DFT results

Q: What does r²SCAN give for P at the (11-23)[1-100] symmetric tilt grain boundary in hcp Ru (one solute atom per 0.83 nm²) (remark: not checked against measurements; the host has moments that may be an artifact)?
A: The free-surface segregation energy from a substitutional site in bulk Ru (negative if bound) (solute at its most stable site on either fracture surface) is -3.33 eV.

Q: What does r²SCAN give for Al at the Ru(0001)/TiN(111) coincidence interface with N-terminated TiN (area per solute 1.01 nm², supercell with 16:13 surface cells, rotation angle 13.9°, in-plane strains in TiN of 0.3% and 0.3%) (remark: not checked against measurements; an idealized interface, with no sites tried inside the TiN)?
A: The free-surface segregation energy from a substitutional site in bulk Ru (negative if bound) (solute on the Ru fracture surface) is -1.00 eV.